DFT results

* Mo2C (Pbcn), dissolved Mg, rich limits set by the pure elements or spontaneous vacancies, ignoring other compounds: DFT-r2SCAN (remark: this method missed its lab check) Q (V_Mo mechanism, equilibrium, Mo-rich, from the most stable site) 5.09 eV, equilibrium Ea for Mo-vacancy-assisted diffusion from the ground-state site, C-rich 4.84 eV